Computed values

When a Ga atom (neighbours O at 1.83, 1.85 and 1.95 Å; nearest metal Ga at 3.02 Å; 1.55 Å from the defect) with the most spin in its sphere at an O vacancy (charge +1; the missing O was bonded to 3 Ga and 1 Zn; nearest metals Ga at 1.6 Å, Zn at 2.2 Å, Ga at 2.5 Å, Ga at 2.5 Å and Ga at 3.2 Å) in amorphous Ga-Zn-O with Ga:Zn = 5:1 is calculated with HSE06 on r2SCAN geometries (remark: a learned potential made the glass; this form is never the stable one in HSE06), the net s spin on the atom (in its PAW sphere) is 0.177 electrons, the net p spin on the atom (in its PAW sphere) is 0.127 electrons and the net d spin on the atom (in its PAW sphere) is 0.004 electrons.
When an O atom (neighbours Ga at 1.78 Å (which has 4 O), Zn at 1.92 Å (4 O), Zn at 1.94 Å (3 O); 2.42 Å from the defect) at an O vacancy holding two H (charge +1; as two H on metals; the missing O was bonded to 1 In and 3 Zn; nearest metals Zn at 1.8 Å, In at 2.0 Å, Zn at 2.1 Å, Zn at 3.0 Å and Zn at 3.1 Å) in low-density a-InGaZnO4 (ρ = 4.75 g/cm³) is calculated with HSE06 on r2SCAN geometries (remark: a learned potential made the glass; the structure isn't a minimum in HSE06; this form is never the stable one in HSE06), the net s spin on the atom (in its PAW sphere) is 0.004 electrons and the net p spin on the atom (in its PAW sphere) is 0.106 electrons.
We ran LAK on r2SCAN geometries on an O atom (neighbours Ga at 1.81 Å (which has 3 O), In at 2.09 Å (6 O), In at 2.20 Å (6 O); 3.06 Å from the defect) at an O vacancy (charge +1; the missing O was bonded to 1 In and 2 Ga; nearest metals Ga at 1.6 Å, Ga at 1.7 Å, In at 2.6 Å, Ga at 3.3 Å and In at 3.7 Å) in amorphous In-Ga-O with In:Ga = 1:5 (remark: a learned potential made the glass; this form is never the stable one in HSE06) and found that its net s spin on the atom (in its PAW sphere) is 0.003 electrons and its net p spin on the atom (in its PAW sphere) is 0.047 electrons.
We ran LAK on r2SCAN geometries on a Zn atom (neighbours O at 1.89, 2.04 and 2.09 Å; nearest metal Zn at 2.56 Å; 2.07 Å from the defect) at an O vacancy (charge +1; the missing O was bonded to 1 In, 1 Ga and 2 Zn; nearest metals Zn at 1.8 Å, Zn at 2.1 Å, In at 2.1 Å, Ga at 2.4 Å and Zn at 3.5 Å) in amorphous In-Ga-Zn oxide (In:Ga:Zn = 1:1:2) (remark: a learned potential made the glass; it may ionize in a larger cell; this form is never the stable one in HSE06) and found that its net s spin on the atom (in its PAW sphere) is 0.047 electrons, its net p spin on the atom (in its PAW sphere) is 0.052 electrons and its net d spin on the atom (in its PAW sphere) is 0.010 electrons.
We ran LAK on r2SCAN geometries on a Ga atom (neighbours O at 1.84, 1.84, 1.86 and 1.90 Å; nearest metal Ga at 3.16 Å; 4.13 Å from the defect) at an O vacancy (charge +1; the missing O was bonded to 4 Ga; nearest metals Ga at 1.7 Å, Ga at 2.1 Å, Ga at 2.2 Å, Ga at 2.3 Å and Ga at 3.3 Å) in amorphous Ga2O3 (remark: a learned potential made the glass; this form is never the stable one in HSE06) and found that its net s spin on the atom (in its PAW sphere) is 0.005 electrons, its net p spin on the atom (in its PAW sphere) is 0.005 electrons and its net d spin on the atom (in its PAW sphere) is 0.001 electrons.
When an H atom (neighbours Zn at 1.79 Å (which has 5 O); nearest O at 2.39 and 2.60 Å) with the most spin in its sphere at interstitial H (charge 0; as H on metal; nearest metals Zn at 1.8 Å, Ga at 2.8 Å, Zn at 2.9 Å, Zn at 3.0 Å and Zn at 3.2 Å) in amorphous In-Ga-Zn oxide (In:Ga:Zn = 1:3:6) is calculated with HSE06 on r2SCAN geometries (remark: a learned potential made the glass; the structure isn't a minimum in HSE06; this form is never the stable one in HSE06), the net s spin on the atom (in its PAW sphere) is 0.318 electrons.
When an In atom (neighbours O at 2.13, 2.13, 2.17, 2.17 and 2.21 Å; nearest metal Ga at 3.00 Å; 2.38 Å from the defect) at an O vacancy (charge +1; the missing O was bonded to 2 In and 2 Zn; nearest metals Zn at 1.9 Å, Zn at 2.0 Å, In at 2.4 Å, In at 2.5 Å and Ga at 3.3 Å) in amorphous oxide with a metal composition of In:Ga:Zn = 2:1:1 is calculated with LAK on r2SCAN geometries (remark: a learned potential made the glass; it may ionize in a larger cell; this form is never the stable one in HSE06), the net s spin on the atom (in its PAW sphere) is 0.014 electrons, the net p spin on the atom (in its PAW sphere) is 0.010 electrons and the net d spin on the atom (in its PAW sphere) is 0.005 electrons.
We ran HSE06 on r2SCAN geometries on a Ga atom (neighbours O at 1.83, 1.85 and 1.87 Å; nearest metal Zn at 2.68 Å; 1.53 Å from the defect) with the most spin in its sphere at an O vacancy (charge +1; the missing O was bonded to 1 Ga and 3 Zn; nearest metals Ga at 1.5 Å, Zn at 1.9 Å, Zn at 2.2 Å, Zn at 2.3 Å and Zn at 3.4 Å) in amorphous Ga-Zn-O with Ga:Zn = 1:5 (remark: a learned potential made the glass; this form is never the stable one in HSE06) and found that its net s spin on the atom (in its PAW sphere) is 0.060 electrons, its net p spin on the atom (in its PAW sphere) is 0.103 electrons and its net d spin on the atom (in its PAW sphere) is 0.014 electrons.
We ran DFT (r2SCAN) on an In atom (neighbours O at 2.10, 2.13, 2.14, 2.27, 2.28 and 2.29 Å; nearest metal In at 3.12 Å; 4.3 Å from the defect) at an O vacancy (charge +1; the missing O was bonded to 1 In and 2 Ga; nearest metals Ga at 1.7 Å, Ga at 2.2 Å, In at 2.2 Å, In at 3.2 Å and Ga at 3.2 Å) in amorphous In-Ga-O with In:Ga = 3:1 (remark: a learned potential made the glass; this form is never the stable one in HSE06) and found that its net s spin on the atom (in its PAW sphere) is 0.004 electrons, its net p spin on the atom (in its PAW sphere) is 0.003 electrons and its net d spin on the atom (in its PAW sphere) is 0.001 electrons.